Simulation summary

According to hybrid DFT (HSE06), a C atom (bonded to 4 Si at 1.81 to 1.90 Å; 2.6 Å from the defect's centre; 4.0 Å into the 4H-SiC from the interface at the Si face (0001) of 4H-SiC) at interstitial H (charge +1; 2.0 Å into the 4H-SiC from the interface at the Si face (0001) of 4H-SiC) in a stack of nitrided SiO2 on the polar faces of 4H-SiC (remark: one small model of the interface) has an intrinsic-atomic-orbital (IAO) charge of C (ground state) of -1.09 e.